DFT results

Ca3 Pd4 Si4(011) (space group Immm) by DFT-r2SCAN => surface energy γ 1.13 J m-2
Al1 Cu2 Ga1 Te4 (space group I-4) by HSE06 with spin-orbit coupling where it matters, at 300 K => valence-band DOS effective mass m_d* from HSE06 0.47 m_e
O10 Sn4 Ti1 (space group P-1) by DFT-r2SCAN => V/N 11.8 Å3/atom
B2 Ni5 O10 Zr1 (space group Pnma) by r2SCAN+U => theoretical density 5.33 g/cm3, ΔE vs. competing phases 3 meV/atom